Calculations on Ag3CuS2 (P1, #1) with r2SCAN shifted to the HSE06 gap yield a long-wavelength limit of the optical refractive index n∞ of 2.70, an ion-clamped dielectric constant of 7.27, a 589 nm refractive index of 3.15, a birefringence in the long-wavelength limit of 0.329, a birefringence (λ = 589 nm) of 0.688 and a threshold energy for direct absorption of 1 per micrometer of 2.07 eV. With r2SCAN shifted to the HSE06 gap, we obtain for BaSrBiInO6 (F-43m, #216) a long-wavelength limit of the optical refractive index n∞ of 2.14, an ion-clamped dielectric constant of 4.58, a 589 nm refractive index of 2.28, a threshold energy for direct absorption of 1 per micrometer of 1.73 eV, a calculated absorption onset relative to the band gap of 0.64 eV and a threshold energy for direct absorption of 10 per micrometer of 3.39 eV. Calculations on bismuth trisulfide (Bi2S3) (R-3c, #167) with r2SCAN shifted to the HSE06 gap + spin-orbit coupling yield a long-wavelength limit of the optical refractive index n∞ of 3.71, an ion-clamped dielectric constant of 13.8, a 589 nm refractive index of 4.78, a birefringence in the long-wavelength limit of 0.093, a birefringence (λ = 589 nm) of 0.402 and a threshold energy for direct absorption of 1 per micrometer of 1.15 eV. Experimentally, Bi2S3 (orthorhombic, Pnma) has an electronic permittivity of 10.9. Calculations on BaErAgSe3 (Cmcm, #63) with r2SCAN+rVV10 shifted to the HSE06 gap yield a long-wavelength limit of the optical refractive index n∞ of 2.57, an ion-clamped dielectric constant of 6.59, a 589 nm refractive index of 2.76, a birefringence in the long-wavelength limit of 0.055, a birefringence (λ = 589 nm) of 0.086 and a threshold energy for direct absorption of 1 per micrometer of 2.48 eV. With r2SCAN shifted to the HSE06 gap, we obtain for Cs3Ga4Al5 (I-4m2) a long-wavelength limit of the optical refractive index n∞ of 4.43, an ion-clamped dielectric constant of 19.6, a 589 nm refractive index of 5.12, a birefringence in the long-wavelength limit of 0.030, a birefringence (λ = 589 nm) of 1.916 and a threshold energy for direct absorption of 1 per micrometer of 0.67 eV. Calculations on InGaP2S8 (P222, #16) with r2SCAN+rVV10 shifted to the HSE06 gap yield a long-wavelength limit of the optical refractive index n∞ of 2.11, an ion-clamped dielectric constant of 4.47, a 589 nm refractive index of 2.19, a birefringence in the long-wavelength limit of 0.142, a birefringence (λ = 589 nm) of 0.152 and an Abbe's number of 20. Calculations on MnBr2·2H2O (C2/m) with r2SCAN+U+rVV10 shifted to the HSE06 gap yield a long-wavelength limit of the optical refractive index n∞ of 1.74, an ion-clamped dielectric constant of 3.03, a 589 nm refractive index of 1.77, a birefringence in the long-wavelength limit of 0.117, a birefringence (λ = 589 nm) of 0.127 and an Abbe's number of 36. With r2SCAN shifted to the HSE06 gap, we obtain for ordered Mg0.75Cd0.25O (Pmmm, #47) a long-wavelength limit of the optical refractive index n∞ of 1.83, an ion-clamped dielectric constant of 3.35, a 589 nm refractive index of 1.86, a birefringence in the long-wavelength limit of 0.037, a birefringence (λ = 589 nm) of 0.042 and an Abbe's number of 39.